Simulation summary

Crystal & Space group & Case & Functional & Remark & Result \\
\hline
monoclinic Mo$_2$S$_2$SeTe & C2/m & 2D slab, 3-layer & r2SCAN+rVV10 & - & cleavage energy 0.37 J/m² \\
rhombohedral V$_3$PtS$_7$Te & R3m & - & LAK & - & density of states within about 0.4 eV of the Fermi level 0.425 states/eV per atom; spin polarisation near the Fermi level 53.35 %; largest spin moment on one atom 1.318 μB \\
Cu2Sb-type manganese aluminum germanide & P4/nmm & Li on the Al site, sublattice concentration 1/8 & r2SCAN+rVV10 & - & density of states within about 0.4 eV of the Fermi level 0.339 states/eV per atom; spin polarisation near the Fermi level 10.75 %; net spin moment of the cell 17.46 μB; largest spin moment on one atom 2.471 μB \\
tetragonal Mn$_2$GeS$_4$ & I4$_1$/amd & Br on the S site, sublattice concentration 1/16 & PBEsol+DMFT & - & largest lasting moment of a d shell in the paramagnet 4.104 μB; largest instantaneous moment of a d shell 4.199 μB \\
willemite-type zinc germanate & - & Bi on the Ge site, sublattice concentration 1/6 & r2SCAN+D3(BJ)-ATM & - & substitution energy 3.90 eV \\
tetragonal Cs$_2$KMoBr$_4$Cl$_2$ & I4/mmm & - & revTPSS & - & magnetic moment 0.30 μB per atom \\
Mg3Y3PdCuAl & P3 & - & r2SCAN & - & density of states within about 0.4 eV of the Fermi level 0.689 states/eV per atom \\
triclinic SnGe$_3$Se$_4$S$_4$ & P1 & - & SevenNet-l3i5+D3(BJ) (machine-learned potential) & - & shear modulus (Hill average) 8.33 GPa; Young's modulus (Hill average) 21.59 GPa; highest zone-centre vibration of the computed cell 388.6 cm⁻¹; energy of mixing from GeSeS and SnSeS in the Pc structure 1.207 meV/atom; Poisson's ratio (Hill average) 0.296 \\
rhombohedral Ca$_4$Au$_2$Ge & R$\bar{3}$m & (10$\bar{1}$1) surface, 8.6 Å thick layer & PBEsol & - & surface energy 0.75 J/m² \\
triclinic HfZrTi$_2$Sn$_2$S$_{12}$ & P1 & - & rev-vdW-DF2 & - & calculated band gap 0.44 eV \\
tetragonal SrAu$_3$Ga & P4/nmm & - & PBEsol & doubtful: two programs disagree under PBEsol & refractive index at 193 nm 1.268 \\
tetragonal Y$_4$Ga$_2$O & I4/mmm & - & MACE-MPA-0 (machine-learned potential) & - & lowest optical phonon at the zone centre (negative if imaginary) 70.76 cm⁻¹ \\
Ba5As2 & C2/c & - & r2SCAN & - & calculated band gap 0.00 eV \\
monoclinic Ta$_2$CoSi$_2$ & C2/m & - & PBEsol & - & density of states within about 0.2 eV of the Fermi level 0.495 states/eV per atom; shear modulus (Hill average) 117.4 GPa; Young's modulus (Hill average) 301.9 GPa; Poisson's ratio (Hill average) 0.285; longitudinal speed of sound in a polycrystal 5.835 km/s; transverse speed of sound in a polycrystal 3.197 km/s \\
Mn3Al10 & P63/mmc & Si substituting for Al (13-fold site), 1 in 20 & PBEsol & - & density of states within about 0.4 eV of the Fermi level 0.520 states/eV per atom; spin polarisation near the Fermi level 7.84 %; net spin moment of the cell 4.678 μB; largest spin moment on one atom 1.005 μB \\
tetragonal RbNa$_2$SbO$_4$ & I$\bar{4}$2m & (1 0 0) surface, 5.9 Å thick layer & HSE12s & - & calculated band gap 4.61 eV \\
rhombohedral In$_3$GaTeSe$_3$ & R3m & Si on the Ga site, sublattice concentration 1/4 & LDA & doubtful & net spin moment of the cell 0.368 μB; largest spin moment on one atom 0.095 μB \\
wurtzite cadmium telluride & - & Cu on the Cd site, sublattice concentration 1/18 & PBEsol & - & substitution energy 1.21 eV \\
hexagonal FePt$_2$ & P$\bar{6}$2m & (10$\bar{1}$0) surface, 6.4 Å thick layer & r2SCAN+rVV10 & - & calculated band gap 0.00 eV \\
orthorhombic Pt$_6$Ni$_5$Si & Cmmm & - & r2SCAN+rVV10 & - & density of states within about 0.4 eV of the Fermi level 0.923 states/eV per atom; spin polarisation near the Fermi level -58.61 %; largest spin moment on one atom 0.926 μB \\
tetragonal Mg$_7$InSn$_2$ & I4/mmm & - & PET-OMat-S (machine-learned potential) & without LO-TO splitting & highest zone-center phonon 247 cm⁻¹ \\
triclinic SrCl$_4$ & P$\bar{1}$ & (1 0 0) surface, 20.3 Å thick layer & TASK & - & electron affinity 4.66 eV \\
triclinic Si$_2$Sb$_2$Te$_3$S$_3$ & P1 & - & r2SCAN+D3(BJ) & doubtful & extinction coefficient at 589 nm 1.404 \\
rhombohedral RbKPb$_2$I$_6$ & R3 & Te on the I site (site 1 of 2), sublattice concentration 1/18 & MACE-MPA-0+D3(BJ) (machine-learned potential) & - & substitution energy 2.02 eV \\